Computed values

Task: estimate the PBE0-D3(BJ)/SMD//B3LYP-D4 result for the aqueous cleavage of the Si-N bond of Si(NHSiH3)2F-NHSiH3 (a cluster model of silicon nitride) by water (helped by H2SO4) (3 further explicit waters, etchant at 1 mol/L, its parts already together, associative path) (remark: this method missed its lab check).
Answer: Gibbs free energy change ΔG from the free reactants to the 6th intermediate (adduct) at 25 °C 4.4 kJ mol⁻¹